{"compound": "gas-phase dissociative ionization e⁻ + SnCl2(NHMe2) → SnCl(NHMe2)⁺ + Cl + 2 e⁻", "method": "r²SCAN-D4//ωB97X-D3(BJ)", "remark": "not checked against measurements", "thermochemical threshold Eth(0 K) [eV]": 10.24}
{"compound": "the gas-phase dissociative electron attachment e⁻ + α-terpinene → C10H15⁻ (SMILES C[C](C)C1=CC=C(C)CC1) + H", "system": "parent molecule: 1-isopropyl-4-methyl-1,3-cyclohexadiene", "method": "B2GP-PLYP-D3(BJ)//ωB97X-D3(BJ)", "remark": "not checked against measurements", "thermochemical threshold Eth(0 K) [eV]": 2.66}
{"compound": "the gas-phase dissociative electron attachment e⁻ + SnCl3(StBu) → SnCl3 + StBu⁻", "method": "B2GP-PLYP-D3(BJ)//ωB97X-D3(BJ)", "remark": "not checked against measurements", "thermochemical threshold Eth(0 K) [eV]": 0.91}
{"compound": "ionizing collision of an electron with a free NiCl(OH) molecule producing Ni(OH) + Cl⁺ + 2e", "method": "ωB97M-V//ωB97X-D3(BJ)", "remark": "not checked against measurements", "thermochemical threshold Eth(0 K) [eV]": 17.18}
{"compound": "polar dissociation of an isolated Rh(OH)3 molecule to Rh(OH)2⁺ and OH⁻ by electron impact", "method": "r²SCAN-D4//ωB97X-D3(BJ)", "remark": "not checked against measurements; a ground state's spin is unsure", "thermochemical threshold Eth(0 K) [eV]": 10.39}
{"compound": "dissociative attachment of an electron to an isolated Zn(NiPr2) molecule yielding NiPr2⁻ and atomic Zn", "method": "ωB97M-V//ωB97X-D3(BJ)", "remark": "not checked against measurements", "thermochemical threshold Eth(0 K) [eV]": -0.29}
{"compound": "gas-phase dissociative electron attachment e⁻ + SbCl2(OMe) → SbCl2 + OCH3⁻", "method": "r²SCAN-D4//ωB97X-D3(BJ)", "remark": "not checked against measurements", "thermochemical threshold Eth(0 K) [eV]": 1.54}
{"compound": "the gas-phase ion-pair formation e⁻ + SnCl2(NH2)2 → SnCl(NH2)2⁺ + Cl⁻ + e⁻", "method": "PBE0-D3(BJ)//ωB97X-D3(BJ)", "remark": "not checked against measurements", "thermochemical threshold Eth(0 K) [eV]": 7.50}
{"compound": "ionizing collision of an electron with a free AgF2 molecule producing AgF + F⁺ + 2e", "method": "B2GP-PLYP-D3(BJ)//ωB97X-D3(BJ)", "remark": "not checked against measurements", "thermochemical threshold Eth(0 K) [eV]": 19.22}
{"compound": "gas-phase dissociative ionization e⁻ + ZnCl(hmds) → ZnCl + hmds⁺ (rearranged) + 2 e⁻", "system": "hmds: bis(trimethylsilyl)amido", "method": "B2GP-PLYP-D3(BJ)//ωB97X-D3(BJ)", "remark": "not checked against measurements", "thermochemical threshold Eth(0 K) [eV]": 9.58}
{"compound": "gas-phase dissociative ionization e⁻ + SnCl3(NEtMe) → SnCl2(NEtMe) + Cl⁺ + 2 e⁻", "method": "PBE0-D3(BJ)//ωB97X-D3(BJ)", "remark": "not checked against measurements", "thermochemical threshold Eth(0 K) [eV]": 16.17}
{"compound": "gas-phase dissociative electron attachment e⁻ + SiMe3(NHtBu) → SiMe3⁻ + NHtBu", "method": "r²SCAN-D4//ωB97X-D3(BJ)", "remark": "not checked against measurements", "thermochemical threshold Eth(0 K) [eV]": 3.33}
{"compound": "ionizing collision of an electron with a free CHF2CF2CHF2 molecule producing CHF2CFCHF2 + F⁺ + 2e", "system": "parent molecule: 1,1,2,2,3,3-hexafluoropropane", "method": "PBE0-D3(BJ)//ωB97X-D3(BJ)", "thermochemical threshold Eth(0 K) [eV]": 22.26}
{"compound": "SiH3⁺ + NSi2H6 + 2e⁻ channel in electron ionization of gas-phase SiH3(NSi2H6)", "method": "ωB97M-V//ωB97X-D3(BJ)", "remark": "not checked against measurements", "thermochemical threshold Eth(0 K) [eV]": 12.65}
{"compound": "gas-phase ion-pair formation e⁻ + RhCp(CO)(SMe2) → RhCp(CO)⁻ + Me2S⁺ + e⁻", "method": "PBE0-D3(BJ)//ωB97X-D3(BJ)", "remark": "not checked against measurements", "thermochemical threshold Eth(0 K) [eV]": 8.74}
{"compound": "ionizing collision of an electron with a free AlCl2(SH) molecule producing AlCl(SH) + Cl⁺ + 2e", "method": "CCSD(T)//ωB97X-D3(BJ)", "remark": "not checked against measurements", "thermochemical threshold Eth(0 K) [eV]": 17.88}
{"compound": "NH2⁻ formation from Al(NH2)3 by gas-phase DEA with loss of neutral Al(NH2)2", "method": "CCSD(T)//ωB97X-D3(BJ)", "remark": "not checked against measurements", "thermochemical threshold Eth(0 K) [eV]": 3.88}
{"compound": "SH⁻ formation from Bi(SH)2 by gas-phase DEA with loss of neutral Bi(SH)", "method": "r²SCAN-D4//ωB97X-D3(BJ)", "remark": "not checked against measurements", "thermochemical threshold Eth(0 K) [eV]": -0.21}
{"compound": "GeF + I⁻ channel of DEA to gaseous GeFI", "method": "r²SCAN-D4//ωB97X-D3(BJ)", "remark": "not checked against measurements", "thermochemical threshold Eth(0 K) [eV]": -0.04}
{"compound": "electron-induced cleavage of a free MoCl3(NH2) molecule into neutral MoCl3, the NH2⁺ fragment ion and 2 outgoing electrons", "method": "B2GP-PLYP-D3(BJ)//ωB97X-D3(BJ)", "remark": "not checked against measurements", "thermochemical threshold Eth(0 K) [eV]": 14.23}
{"compound": "electron-impact ion-pair formation from gas-phase PtBr(CO) producing PtBr⁻ and CO⁺", "method": "r²SCAN-D4//ωB97X-D3(BJ)", "remark": "not checked against measurements; includes a large, rough spin-orbit shift", "thermochemical threshold Eth(0 K) [eV]": 14.51}
{"compound": "ionizing collision of an electron with a free OsOF molecule producing OsF + O⁺ + 2e", "method": "ωB97M-V//ωB97X-D3(BJ)", "remark": "not checked against measurements; includes a large, rough spin-orbit shift", "thermochemical threshold Eth(0 K) [eV]": 19.68}
{"compound": "gas-phase ion-pair dissociation e⁻ + GaH2F → GaHF⁺ + H⁻ + e⁻", "method": "B2GP-PLYP-D3(BJ)//ωB97X-D3(BJ)", "remark": "not checked against measurements", "thermochemical threshold Eth(0 K) [eV]": 10.67}
{"compound": "gas-phase dissociative ionization e⁻ + GaCl2(Me-amd) → GaCl(Me-amd)⁺ + Cl + 2 e⁻", "system": "Me-amd: N,N'-dimethylacetamidinato", "method": "B2GP-PLYP-D3(BJ)//ωB97X-D3(BJ)", "remark": "not checked against measurements", "thermochemical threshold Eth(0 K) [eV]": 10.51}